At the r2SCAN level, gold indium antimonide (Au₃In₃Sb) (R3̄, rhombohedral) shows a N_5d(E_F) of Au in states/(eV·Au atom) of 0.084, a N_5s(E_F) of In in states/(eV·In atom) of 0.17, a N_5p(E_F) of In in states/(eV·In atom) of 0.30, a N_5s(E_F) of Sb in states/(eV·Sb atom) of 0.071 and a N_5p(E_F) of Sb in states/(eV·Sb atom) of 0.45.
At the r2SCAN level, CrNiRh2 (I4/mmm) shows a N_3d(E_F) of Cr in states/(eV·Cr atom) of 1.02, a N_3d(E_F) of Ni in states/(eV·Ni atom) of 1.08 and a N_4d(E_F) of Rh in states/(eV·Rh atom) of 0.88.
At the r2SCAN level, Rh3Sn2Sb2 (P21/c) shows a N_4d(E_F) of Rh in states/(eV·Rh atom) of 0.45, a N_5s(E_F) of Sn in states/(eV·Sn atom) of 0.045, a N_5p(E_F) of Sn in states/(eV·Sn atom) of 0.29, a N_5s(E_F) of Sb in states/(eV·Sb atom) of 0.035 and a N_5p(E_F) of Sb in states/(eV·Sb atom) of 0.44.
At the r2SCAN level, calcium platinum silicide (Ca₃Pt₄Si₄) (Immm, orthorhombic) shows a N_3d(E_F) of Ca in states/(eV·Ca atom) of 0.32, a N_5d(E_F) of Pt in states/(eV·Pt atom) of 0.27 and a N_3p(E_F) of Si in states/(eV·Si atom) of 0.56.
According to r2SCAN+rVV10, francium americium chloride (FrAm₂Cl₈) (C2/m, monoclinic) has a N_6d(E_F) of Am in states/(eV·Am atom) of 0.017, a N_5f(E_F) of Am in states/(eV·Am atom) of 2.17 and a N_3p(E_F) of Cl in states/(eV·Cl atom) of 0.32.
At the r2SCAN level, strontium yttrium iridium oxide (SrYIrO₆) (P3̄1c, trigonal) shows a N_4d(E_F) of Sr in states/(eV·Sr atom) of 0.055, a N_4d(E_F) of Y in states/(eV·Y atom) of 0.060, a N_5d(E_F) of Ir in states/(eV·Ir atom) of 1.52 and a N_2p(E_F) of O in states/(eV·O atom) of 0.46.
According to r2SCAN+rVV10, MnTeSe₄ (P2/m, monoclinic) has a N_3d(E_F) of Mn in states/(eV·Mn atom) of 0.21, a N_5s(E_F) of Te in states/(eV·Te atom) of 0.096, a N_5p(E_F) of Te in states/(eV·Te atom) of 0.035 and a N_4p(E_F) of Se in states/(eV·Se atom) of 0.29.
According to r2SCAN+rVV10, thallium lead cerium telluride (Tl₃Pb₂CeTe₆) (C2/m, monoclinic) has a N_6s(E_F) of Tl in states/(eV·Tl atom) of 0.39, a N_6p(E_F) of Tl in states/(eV·Tl atom) of 0.040, a N_6s(E_F) of Pb in states/(eV·Pb atom) of 0.14, a N_6p(E_F) of Pb in states/(eV·Pb atom) of 0.066, a N_5d(E_F) of Ce in states/(eV·Ce atom) of 0.52 and a N_4f(E_F) of Ce in states/(eV·Ce atom) of 1.31.